PBEsol+D3 gives Cd3Hg2Te5 (space group Imm2) (remark: doubtful: the gap is so narrow that the bands may be crossed or inverted) a calculated direct gap E_g,dir of 0.090 eV. HISS+SOC predicts that the (110) surface of Li2CaI4 (space group C2/m) (13.0 Å film) has a calculated direct gap E_g,dir of 5.128 eV. HSE gives the (100) surface of YAgSSe (space group P21) (12.5 Å film) a calculated direct gap E_g,dir of 2.469 eV. HSEsol predicts that the (11-20) face of Ti2Ru3Sb2 (space group R3m) (10.9 Å thin film) has a calculated direct gap E_g,dir of 0.400 eV. HSEsol predicts that the (10-11) face of Li6UO6 (space group R-3m) (10.3 Å thin film) has a calculated direct gap E_g,dir of 4.147 eV. GGA-PBEsol gives the (101) face of tetragonal TlS (space group I4/mcm) (10.2 Å thin film) a calculated direct gap E_g,dir of 1.056 eV. When TlS (TlS II, α-NaFeO2 type, R-3m) is measured, the optical gap is 1.0 eV (298 K, high-pressure phase retained at ambient pressure, uncertainty 0.1 eV, optical absorption). HSE predicts that the (100) face of Ag2S3 (space group Fdd2) (15.0 Å thin film) has a calculated direct gap E_g,dir of 1.869 eV. HSE gives Sr3BeN2O (space group P4/mmm) a calculated direct gap E_g,dir of 2.118 eV. HSE gives Ge2SeTe (space group Pmc21) a calculated direct gap E_g,dir of 1.199 eV. PBEsol+SOC gives the (110) face of ThS2 (space group Fm-3m) (11.7 Å thin film) a calculated direct gap E_g,dir of 1.758 eV. rev-vdW-DF2 predicts that a 2D slab of Ga2SeS (space group R3m) (3-layer) has a calculated direct gap E_g,dir of 1.311 eV. HISS predicts that the (10-11) face of A-type Y2O3 (space group P-3m1) (16.6 Å thin film) has a calculated direct gap E_g,dir of 1.885 eV. When bulk Y2O3 (Ia-3) is measured, the band gap is 5.6 eV (approximate value). GGA-PBEsol gives Sr4CaO5 (space group I4/m) a calculated direct gap E_g,dir of 3.322 eV. HISS predicts that InGaS2 (space group P21/m) has a calculated direct gap E_g,dir of 2.228 eV. HSEsol predicts that a 2D slab of CaI2 (space group R-3m) (1 ML) has a calculated direct gap E_g,dir of 5.506 eV. HSE predicts that Pb3Sn2S5 (space group C2/m) has a calculated direct gap E_g,dir of 0.291 eV. HSEsol+SOC gives the (010) face of BaSI (space group C2/m) (12.7 Å thin film) a calculated direct gap E_g,dir of 2.600 eV. HISS predicts that the (11-20) face of CdHgZn3Te5 (space group R3m) (8.8 Å thin film) has a calculated direct gap E_g,dir of 2.396 eV. HSE gives the (100) face of CsMgBi (space group P4/nmm) (12.5 Å thin film) a calculated direct gap E_g,dir of 1.029 eV. HISS gives the (100) surface of InGa4P2As3 (space group I-4m2) (8.0 Å film) a calculated direct gap E_g,dir of 2.241 eV. HSE gives a (11-20) film of Ca2SF2 (about 10 Å thick (on the ordered crystal's own axes), with Sr for the outermost Ca) a calculated direct gap E_g,dir of 3.620 eV. HSE predicts that Fr2NiCl6 (space group Fm-3m) has a calculated direct gap E_g,dir of 2.154 eV. HSEsol predicts that the (010) surface of In3AlN3P (space group Cm) (7.1 Å film) has a calculated direct gap E_g,dir of 1.234 eV. HSEsol gives AgHgSI (space group P212121) a calculated direct gap E_g,dir of 2.457 eV.